Relaxed structures from a DFT study of these cases:
- solid Fe(C17H23)2 (C17H23 has SMILES Cc1ccc(C)[c-]2c(C(C)C)cc(C(C)C)c12); molecular crystal
- gaseous Fe(C17H23)2 (C17H23 has SMILES Cc1ccc(C)[c-]2c(C(C)C)cc(C(C)C)c12)

They can include metastable forms, forms that only their symmetry keeps from distorting, and reference structures, such as a clean host or a free molecule. Many lattices were held, and may come from another functional.

The crystal (Fe(C17H23)2), relaxed in rev-vdW-DF2 with the lattice free:
{"group": "P-1", "cell": {"a": 11.598, "b": 14.743, "c": 16.05, "alpha": 90.72, "beta": 95.83, "gamma": 90.46}, "sites": [["C", "2i", 0.0024, 0.4826, 0.7215], ["C", "2i", 0.0146, 0.9685, 0.7781], ["C", "2i", 0.0422, 0.0906, 0.2942], ["C", "2i", 0.0656, 0.4313, 0.7948], ["C", "2i", 0.0798, 0.9747, 0.1854], ["C", "2i", 0.091, 0.5417, 0.6805], ["C", "2i", 0.0914, 0.4568, 0.2506], ["C", "2i", 0.0924, 0.4227, 0.167], ["C", "2i", 0.0982, 0.2171, 0.0862], ["C", "2i", 0.1063, 0.0321, 0.751], ["C", "2i", 0.1073, 0.065, 0.6677], ["C", "2i", 0.1106, 0.2755, 0.5939], ["C", "2i", 0.1522, 0.6039, 0.005], ["C", "2i", 0.1662, 0.85, 0.5312], ["C", "2i", 0.1683, 0.7398, 0.2734], ["C", "2i", 0.1694, 0.3461, 0.0034], ["C", "2i", 0.1714, 0.1442, 0.5067], ["C", "2i", 0.1719, 0.4821, 0.448], ["C", "2i", 0.1783, 0.4064, 0.3023], ["C", "2i", 0.1791, 0.3543, 0.1629], ["C", "2i", 0.1792, 0.0165, 0.95], ["C", "2i", 0.1876, 0.295, 0.0862], ["C", "2i", 0.1887, 0.0874, 0.804], ["C", "2i", 0.1901, 0.1375, 0.6653], ["C", "2i", 0.1927, 0.6534, 0.0872], ["C", "2i", 0.1965, 0.1967, 0.5896], ["C", "2i", 0.2167, 0.4124, 0.3905], ["C", "2i", 0.2243, 0.0855, 0.8926], ["C", "2i", 0.226, 0.8197, 0.6156], ["C", "2i", 0.23, 0.7696, 0.8127], ["C", "2i", 0.2312, 0.3415, 0.2482], ["C", "2i", 0.2402, 0.1533, 0.7509], ["C", "2i", 0.2603, 0.7398, 0.0689], ["C", "2i", 0.2649, 0.6739, 0.2942], ["C", "2i", 0.2697, 0.5956, 0.1458], ["C", "2i", 0.2984, 0.8942, 0.6606], ["C", "2i", 0.2989, 0.351, 0.4211], ["C", "2i", 0.3039, 0.1501, 0.9241], ["C", "2i", 0.3042, 0.7375, 0.6031], ["C", "2i", 0.3045, 0.6108, 0.2342], ["C", "2i", 0.317, 0.2791, 0.284], ["C", "2i", 0.3208, 0.8434, 0.8183], ["C", "2i", 0.3215, 0.6731, 0.3739], ["C", "2i", 0.3259, 0.2175, 0.7872], ["C", "2i", 0.3448, 0.8973, 0.7479], ["C", "2i", 0.3451, 0.5278, 0.1176], ["C", "2i", 0.3464, 0.2849, 0.3693], ["C", "2i", 0.3531, 0.215, 0.8727], ["C", "2i", 0.356, 0.9771, 0.3524], ["C", "2i", 0.3582, 0.9631, 0.6189], ["C", "2i", 0.3661, 0.5138, 0.8302], ["C", "2i", 0.3706, 0.2074, 0.2334], ["C", "2i", 0.3853, 0.2843, 0.7358], ["C", "2i", 0.3866, 0.8616, 0.8931], ["C", "2i", 0.3985, 0.5481, 0.2593], ["C", "2i", 0.4125, 0.6119, 0.3985], ["C", "2i", 0.4186, 0.936, 0.1455], ["C", "2i", 0.422, 0.4954, 0.1857], ["C", "2i", 0.4314, 0.9702, 0.7582], ["C", "2i", 0.4383, 0.0116, 0.6773], ["C", "2i", 0.451, 0.5483, 0.3445], ["C", "2i", 0.456, 0.5172, 0.6253], ["C", "2i", 0.4692, 0.924, 0.347], ["C", "2i", 0.4716, 0.9319, 0.9029], ["C", "2i", 0.4793, 0.5682, 0.8263], ["C", "2i", 0.4943, 0.9882, 0.8387], ["C", "2i", 0.4974, 0.1226, 0.5693], ["C", "2i", 0.4989, 0.375, 0.0927], ["Fe", "2i", 0.2512, 0.4759, 0.207], ["Fe", "2i", 0.2695, 0.0209, 0.7091], ["H", "2i", 0.005, 0.3932, 0.8299], ["H", "2i", 0.0097, 0.2442, 0.0856], ["H", "2i", 0.0221, 0.249, 0.5976], ["H", "2i", 0.0221, 0.8711, 0.6742], ["H", "2i", 0.0358, 0.4462, 0.1136], ["H", "2i", 0.036, 0.5673, 0.3255], ["H", "2i", 0.0437, 0.9278, 0.1353], ["H", "2i", 0.0499, 0.5821, 0.6287], ["H", "2i", 0.0529, 0.0386, 0.6134], ["H", "2i", 0.0538, 0.9237, 0.8276], ["H", "2i", 0.0791, 0.4723, 0.4557], ["H", "2i", 0.0826, 0.1162, 0.4998], ["H", "2i", 0.0846, 0.3796, 0.996], ["H", "2i", 0.0849, 0.7053, 0.2545], ["H", "2i", 0.0851, 0.0219, 0.9538], ["H", "2i", 0.0915, 0.0487, 0.3416], ["H", "2i", 0.0967, 0.6482, 0.9637], ["H", "2i", 0.1012, 0.173, 0.0304], ["H", "2i", 0.1032, 0.5415, 0.0157], ["H", "2i", 0.1039, 0.1398, 0.2719], ["H", "2i", 0.1095, 0.7954, 0.5026], ["H", "2i", 0.1101, 0.3181, 0.5379], ["H", "2i", 0.1134, 0.9108, 0.5384], ["H", "2i", 0.1143, 0.1754, 0.1424], ["H", "2i", 0.1146, 0.4785, 0.8393], ["H", "2i", 0.1154, 0.674, 0.1173], ["H", "2i", 0.125, 0.9336, 0.2353], ["H", "2i", 0.1283, 0.3829, 0.7729], ["H", "2i", 0.1331, 0.3186, 0.6498], ["H", "2i", 0.1339, 0.5895, 0.7275], ["H", "2i", 0.1433, 0.7953, 0.7906], ["H", "2i", 0.1446, 0.0188, 0.1598], ["H", "2i", 0.1565, 0.783, 0.3283], ["H", "2i", 0.1583, 0.4993, 0.6561], ["H", "2i", 0.1584, 0.7975, 0.6546], ["H", "2i", 0.1724, 0.2985, 0.9503], ["H", "2i", 0.1795, 0.1894, 0.4534], ["H", "2i", 0.1823, 0.5512, 0.4243], ["H", "2i", 0.1852, 0.7848, 0.2217], ["H", "2i", 0.196, 0.9469, 0.9288], ["H", "2i", 0.2058, 0.7865, 0.029], ["H", "2i", 0.2201, 0.4788, 0.5106], ["H", "2i", 0.2228, 0.0254, 0.0138], ["H", "2i", 0.2247, 0.7393, 0.8745], ["H", "2i", 0.2265, 0.5847, 0.971], ["H", "2i", 0.2303, 0.8663, 0.4872], ["H", "2i", 0.2316, 0.0875, 0.5023], ["H", "2i", 0.2366, 0.3984, 0.999], ["H", "2i", 0.2488, 0.7146, 0.7689], ["H", "2i", 0.2533, 0.6799, 0.5736], ["H", "2i", 0.2741, 0.264, 0.09], ["H", "2i", 0.2838, 0.2271, 0.5913], ["H", "2i", 0.2849, 0.931, 0.3658], ["H", "2i", 0.2927, 0.7764, 0.1268], ["H", "2i", 0.2937, 0.7205, 0.4207], ["H", "2i", 0.2939, 0.5599, 0.839], ["H", "2i", 0.3048, 0.1624, 0.1992], ["H", "2i", 0.3237, 0.3302, 0.7008], ["H", "2i", 0.3286, 0.013, 0.2942], ["H", "2i", 0.3292, 0.3531, 0.4881], ["H", "2i", 0.3315, 0.1514, 0.9914], ["H", "2i", 0.3364, 0.7214, 0.0364], ["H", "2i", 0.3421, 0.4726, 0.7736], ["H", "2i", 0.3431, 0.5033, 0.0533], ["H", "2i", 0.344, 0.9434, 0.1824], ["H", "2i", 0.3442, 0.9765, 0.5522], ["H", "2i", 0.3487, 0.7147, 0.663], ["H", "2i", 0.3678, 0.0287, 0.403], ["H", "2i", 0.3718, 0.8217, 0.9479], ["H", "2i", 0.372, 0.7557, 0.5626], ["H", "2i", 0.3754, 0.467, 0.8837], ["H", "2i", 0.3789, 0.5122, 0.66], ["H", "2i", 0.3848, 0.9335, 0.0788], ["H", "2i", 0.4094, 0.2369, 0.3984], ["H", "2i", 0.4141, 0.3405, 0.0874], ["H", "2i", 0.415, 0.1588, 0.5689], ["H", "2i", 0.4168, 0.2639, 0.9024], ["H", "2i", 0.4227, 0.2362, 0.1863], ["H", "2i", 0.4277, 0.5046, 0.5585], ["H", "2i", 0.4285, 0.1648, 0.2746], ["H", "2i", 0.4338, 0.6769, 0.9092], ["H", "2i", 0.434, 0.2504, 0.689], ["H", "2i", 0.435, 0.828, 0.4432], ["H", "2i", 0.4474, 0.3263, 0.7762], ["H", "2i", 0.4524, 0.6152, 0.4633], ["H", "2i", 0.4525, 0.8708, 0.2983], ["H", "2i", 0.4586, 0.8701, 0.1612], ["H", "2i", 0.4678, 0.615, 0.7729], ["H", "2i", 0.48, 0.058, 0.0356], ["H", "2i", 0.4881, 0.5878, 0.6324], ["H", "2i", 0.4889, 0.0732, 0.5169], ["H", "2i", 0.4977, 0.5821, 0.9629]]}

A free molecule (34 C, 1 Fe and 46 H atoms), relaxed in rev-vdW-DF2:
81
pbc="F F F"
H 2.801 -1.691 -3.486
H 0.546 -2.381 -4.204
H 3.9 2.865 -0.475
H 3.131 2.336 -2.757
H 4.199 -1.666 -0.383
H 4.309 -0.87 -1.969
H 3.665 0.017 -0.569
H -1.665 -2.798 -3.885
H -2.465 -1.761 -2.684
H -2.128 -3.456 -2.299
H 3.665 3.016 1.781
H 2.624 1.778 2.517
H 2.049 3.448 2.382
H 1.624 1.515 -4.274
H -0.027 2.12 -4.007
H 0.36 0.421 -3.668
H 2.417 -3.343 2.461
H 3.37 -2.996 1.006
H 4.006 -2.544 2.612
H 2.882 -0.623 3.939
H 1.392 -1.58 3.819
H 1.389 0.123 3.307
H -1.736 -4.402 -0.266
H -3.32 -4.371 0.562
H -1.809 -4.192 1.497
H -2.703 -2.02 2.517
H -4.19 -2.195 1.565
H -3.233 -0.694 1.455
H -0.09 4.203 2.188
H -0.82 3.921 3.794
H -1.815 3.798 2.317
H -2.554 1.448 3.016
H -1.543 1.572 4.469
H -1.334 0.198 3.351
H -3.081 2.645 -3.586
H -2.923 3.288 -1.928
H -1.496 3.2 -2.978
H -3.35 -0.336 -1.244
H -4.138 0.486 -2.617
H -4.033 1.293 -1.04
H 3.111 -0.5 1.51
H -2.924 -2.187 -0.544
H 0.48 1.921 3.115
H -1.726 0.65 -2.968
H -0.464 -1.567 2.427
H -2.545 1.24 0.74
C 2.008 -1.744 -2.735
C 0.703 -2.128 -3.151
C 2.872 2.517 -0.611
C 2.424 2.226 -1.929
C 2.306 -1.418 -1.432
C -0.371 -2.173 -2.292
C 2.074 2.358 0.499
C 1.147 1.793 -2.201
C 3.691 -0.965 -1.064
C -1.726 -2.567 -2.811
C 2.626 2.665 1.865
C 0.75 1.448 -3.61
C 3.094 -2.608 1.996
C 1.988 -0.798 3.32
C -2.309 -3.933 0.549
C -3.168 -1.787 1.545
C -0.819 3.593 2.742
C -1.539 1.275 3.408
C -2.424 2.681 -2.701
C -3.491 0.635 -1.739
C 2.393 -1.237 1.909
C -2.376 -2.401 0.387
C -0.497 2.089 2.636
C -2.157 1.262 -2.157
C -0.126 -1.59 1.393
C -1.54 1.409 0.36
C 1.239 -1.525 -0.472
C -0.113 -1.87 -0.907
C 0.715 1.936 0.273
C 0.243 1.686 -1.087
C 1.216 -1.343 0.971
C -0.969 -1.867 0.266
C -0.402 1.718 1.176
C -1.17 1.348 -1.019
Fe -0.1 -0.011 0.105
